First-principles data

With PBE0-D3(BJ)//ωB97X-D3(BJ), we obtain for the gas-phase dissociative ionization e⁻ + MoEtCl4 → MoCl4 + C2H5⁺ + 2 e⁻ (remark: not checked against measurements) a thermochemical threshold energy at 0 K of 9.07 eV.
Calculations on the gas-phase dissociative ionization e⁻ + InCl2(NMe2) → InCl(NMe2) + Cl⁺ + 2 e⁻ with ωB97M-V//ωB97X-D3(BJ) (remark: not checked against measurements) yield a thermochemical threshold energy at 0 K of 16.72 eV.
Calculations on the gas-phase electron-impact dissociative ionization MnH(CO)₃ + e⁻ → CO⁺ + MnH(CO)₂ + 2e⁻ with ωB97M-V//ωB97X-D3(BJ) (remark: not checked against measurements; a ground state's spin is unsure) yield a thermochemical threshold energy at 0 K of 14.96 eV.
Calculations on the gas-phase reaction e + In(OAc) → In⁺ + OAc + 2e with B2GP-PLYP-D3(BJ)//ωB97X-D3(BJ) (remark: not checked against measurements) yield a thermochemical threshold energy at 0 K of 10.13 eV.
With CCSD(T)//ωB97X-D3(BJ), we obtain for the gas-phase dissociative ionization e⁻ + PCl2(SMe) → PCl2⁺ + SMe + 2 e⁻ (remark: not checked against measurements) a thermochemical threshold energy at 0 K of 11.25 eV.
Calculations on the capture of a free electron by vapor-phase WCl₂(OH) with dissociation to WCl₂⁻ + OH with B2GP-PLYP-D3(BJ)//ωB97X-D3(BJ) (remark: not checked against measurements; a ground state's spin is unsure) yield a thermochemical threshold energy at 0 K of 2.87 eV.
Calculations on the gas-phase ion-pair formation e⁻ + MoOClI → MoClI⁺ + O⁻ + e⁻ with B2GP-PLYP-D3(BJ)//ωB97X-D3(BJ) (remark: not checked against measurements) yield a thermochemical threshold energy at 0 K of 13.74 eV.
With B2GP-PLYP-D3(BJ)//ωB97X-D3(BJ), we obtain for the gas-phase ion-pair formation e⁻ + AgCl(CNMe) → AgCl⁻ + CNMe⁺ + e⁻ (CNMe: methyl isocyanide) (remark: not checked against measurements) a thermochemical threshold energy at 0 K of 11.49 eV.
Calculations on the gas-phase dissociative ionization e⁻ + Ru(OMe) → Ru + OCH3⁺ (rearranged) + 2 e⁻ with PBE0-D3(BJ)//ωB97X-D3(BJ) (remark: not checked against measurements; an atom's spin-orbit lowering may be too small) yield a thermochemical threshold energy at 0 K of 10.00 eV.
With ωB97M-V//ωB97X-D3(BJ), we obtain for the electron-attachment-induced cleavage of vapor-phase NbI₄ into neutral NbI₃ and the atomic iodine anion (remark: not checked against measurements) a thermochemical threshold energy at 0 K of -0.34 eV.
With B2GP-PLYP-D3(BJ)//ωB97X-D3(BJ), we obtain for the gas-phase dissociative ionization e⁻ + InMe2(acac) → InMe2⁺ + acac + 2 e⁻ (acac: acetylacetonato) (remark: not checked against measurements) a thermochemical threshold energy at 0 K of 10.02 eV.
Calculations on the gas-phase ion-pair formation e⁻ + Me2NNH2 → CH3NNH2⁺ + CH3⁻ + e⁻ (parent molecule: 1,1-dimethylhydrazine) with r²SCAN-D4//ωB97X-D3(BJ) (remark: not checked against measurements) yield a thermochemical threshold energy at 0 K of 9.56 eV.
Calculations on the gas-phase dissociative electron attachment e⁻ + CH2FBr → CHFBr⁻ + H with r²SCAN-D4//ωB97X-D3(BJ) (remark: not checked against measurements) yield a thermochemical threshold energy at 0 K of 2.79 eV.
With ωB97M-V//ωB97X-D3(BJ), we obtain for the gas-phase dissociative electron attachment e⁻ + Ga(C5Me5) → Ga + C5Me5⁻ (remark: not checked against measurements) a thermochemical threshold energy at 0 K of 2.08 eV.
Calculations on the gas-phase ion-pair formation e⁻ + AsH2(SiH3) → AsH(SiH3)⁺ (rearranged) + H⁻ + e⁻ with B2GP-PLYP-D3(BJ)//ωB97X-D3(BJ) (remark: not checked against measurements) yield a thermochemical threshold energy at 0 K of 10.52 eV.
With CCSD(T)//ωB97X-D3(BJ), we obtain for the gas-phase dissociative ionization e⁻ + (CF3)2CO → CF3C(O)CF2 + F⁺ + 2 e⁻ (parent molecule: hexafluoroacetone) a thermochemical threshold energy at 0 K of 22.17 eV.